r²SCAN gives Li3TaTe4 (P-43m) a calculated energy gap of 2.02 eV.
r²SCAN gives InGa6P7 (R3m) (+1% biaxial strain in the (0001) plane) a mean atomic volume of 21.3 A^3/atom.
SevenNet-l3i5 (machine-learned potential) gives Al2In2SnO8 (C2/m) an E_form of -2.13 eV/atom.
r²SCAN gives Ga2AlP2As (Cm) (-0.8% [100] uniaxial strain) a lowest optical-branch frequency at the BZ center (negative for an imaginary mode) of 70.02 cm-1, an average electronic part of the relative permittivity of 9.144 and a directionally averaged long-wavelength refractive index of 3.024.
DFT-LDA predicts that LaAu4ZnIn (I-4m2) has an E_form of -0.55 eV/atom.
GGA-PBEsol gives In4Ga3P3As4 (R3m) (uniaxial strain ∥ [0001]: +3%, transverse dimensions constant) a calculated energy gap of 0.00 eV.
GGA-PBEsol gives orthorhombic perovskite KNbO3 (sheared by +1.12% between the [001] and [100] axes) an E(ε) − E(0) of 0.337 meV/atom and a τ_shear of 0.873 GPa.
GGA-PBEsol gives Fr2In2I3Br (Pm) an E_form of -1.09 eV/atom.
r²SCAN gives La2In3Sn (Cm) a dimensionless electron–phonon coupling λel-ph of 0.634 and an electron mean free path at 300 K of 4.599 nm.
r²SCAN predicts that ordered ZnIn0.5Ga0.5 (P4/mmm) (remark: doubtful) has an average electron speed at the Fermi level of 11.56 10⁵ m/s.
r²SCAN predicts that ordered Mg0.75Zn0.25O (C2/m) (P = 4.5 GPa) has an average κL at 300 K of 18.37 W/(m K) and an isotropic average of the lattice thermal conductivity tensor at 300 K in the absence of isotopic disorder of 19.37 W/(m K).
rVV10 gives WCr2O8 (P-3m1) a B0 of 44 GPa.
PET-MAD-S 1.6 (machine-learned potential) predicts that BaSrBiF (P4/nmm) (at the lattice parameters of BaCaBiF) has a lowest optical-branch frequency at the BZ center (negative for an imaginary mode) of 48.03 cm-1.
r²SCAN gives CGe2Si5 (I-42m) a length of lattice vector a of 5.221 Å, a c of 10.36 Å, a volumetric mass density of 3.500 g/cm³, an average nearest-neighbor distance ⟨dNN⟩ of 2.112 Å and an average nearest-neighbor distance for silicon atoms of 2.046 Å.
GGA-PBEsol predicts that IrAlO4 (I4_1md) has a mean atomic volume of 9.7 A^3/atom.
AM05 predicts that ordered Ge0.3Si0.7 (R3m) (ε_biax = -0.75% in the (0001) plane) has a mean atomic volume of 20.7 A^3/atom.